| Compound | Space group | System | Method | Shortest I–I distance [Å] |
|---|---|---|---|---|
| Pt6Te7I | Cm | close pair | r²SCAN | 3.744 |
| Mg2Pb4Se5I | P3m1 | large pair separation | r²SCAN | 7.182 |